Crystal; Space group; System; Method; Result; measured
La2Ba3Ge2Se4; R3m; -; r2SCAN+rVV10; "crystal density 5.66 g/cm^3; E_hull (compound itself excluded from the hull) 66 meV per atom; cohesive energy 4.98 eV/atom; electronic density of states at the Fermi level N(E_F) 0.30 per eV per atom"; -
HfEr2S5; C2/m; -; r2SCAN+rVV10; "crystal density 5.82 g/cm^3; E_hull (compound itself excluded from the hull) 52 meV per atom"; -
Pd3CaO4; Pm-3n; -; r²SCAN; "crystal density 7.35 g/cm^3; E_hull (compound itself excluded from the hull) -104 meV per atom; cohesive energy 4.57 eV/atom"; -
TiAuIn; P-4m2; -; r²SCAN; "crystal density 9.60 g/cm^3; cohesive energy 3.84 eV/atom"; -
PbGeO3; R-3; -; r2SCAN+rVV10; "crystal density 7.25 g/cm^3; E_hull (compound itself excluded from the hull) -16 meV per atom; cohesive energy 4.83 eV/atom"; PbGeO3 (phase not stated): density = 6.54 g/cm³ (single crystal)
ordered Rb0.25K0.75Si2; P6/mmm; -; r²SCAN; "crystal density 2.31 g/cm^3; E_hull (compound itself excluded from the hull) 124 meV per atom; cohesive energy 3.35 eV/atom; electronic density of states at the Fermi level N(E_F) 0.41 per eV per atom"; -
Al2Li2Sb2O9; P-3c1; spin-restricted; r²SCAN; "crystal density 5.20 g/cm^3; cohesive energy 5.01 eV/atom"; -
lead nickelate (PbNiO3); R-3; -; r2SCAN+U; "crystal density 8.68 g/cm^3; E_hull (compound itself excluded from the hull) 44 meV per atom"; -
ReMnPbBaO6; Imm2; -; r²SCAN; "crystal density 8.30 g/cm^3; cohesive energy 5.32 eV/atom"; -
BiPtSr; F-43m; -; r²SCAN; "crystal density 9.59 g/cm^3; E_hull (compound itself excluded from the hull) 147 meV per atom; cohesive energy 3.98 eV/atom; electronic density of states at the Fermi level N(E_F) 0.84 per eV per atom"; -
Pt2Na4O; I4/mmm; -; r²SCAN; "crystal density 7.47 g/cm^3; E_hull (compound itself excluded from the hull) 132 meV per atom; cohesive energy 3.28 eV/atom; electronic density of states at the Fermi level N(E_F) 0.25 per eV per atom"; -
FeCaBaN2; C2/m; -; r²SCAN; "crystal density 4.41 g/cm^3; E_hull (compound itself excluded from the hull) 35 meV per atom; cohesive energy 4.43 eV/atom"; -